Q: What does DFT (r2SCAN) give for dicalcium ruthenate (Ca2RuO4) (No. 64)?
A: The computed energy gap is 0.0 eV.